Simulation summary

O interstitial defect in a low-density amorphous InGaZnO4 network (5.53 g cm⁻³), at a site where it rests at charge 0 as a peroxide ion, with O bonded to Zn at 2.00 Å, In at 2.16 Å, and O bonded to Zn at 2.06 Å, Zn at 2.11 Å, In at 2.28 Å; DD-PBE0 (remark: a learned potential made the glass; not checked against measurements, and a related check on crystals missed; one site in one model; includes a lasting rearrangement of the glass); E_CBM - E(2-/0): 1.37 eV; E(2-/0) - E_VBM: 2.31 eV